Calculated properties

At the r²SCAN+rVV10 level, a Zn atom (in C2H5O3Zn; bonded to O, and to 2 O of the surface) of the adsorbed product of the step O-ZnEt* + O3 → O-Zn(OOOEt)* (earlier: ZnEt2 binds at O-H and loses Et as C2H6) on hydroxylated wurtzite ZnO(0001), with 5.6 bridging OH per nm² (coverage 0.92 per nm²) (remark: the slab has an unscreened polarization field; the product may have lower forms) shows a Zn-O bond distance of 1.86 Å, a shortest Zn–O_surf bond distance of 1.83 Å, a maximum Zn–O bond distance to the substrate of 1.98 Å and a height z (z = 0 at the top heavy atom of the adsorbate-free surface) of 1.3 Å.